Task: estimate the TM result for Ba₂ZrTiO₆ (Fm3̄m) (under uniaxial strain of -1.5% in the [111] direction).
Answer: energy difference ΔE with respect to the unstrained lattice 2.669 meV atom⁻¹ and tension-positive uniaxial stress -3.900 GPa

Q: What does optB88-vdW give for Hf₂PtPd (Amm2)?
A: The density of states within about 0.2 eV of the Fermi energy is 0.534 states/eV per atom and the average Fermi velocity is 3.707 10⁵ m/s.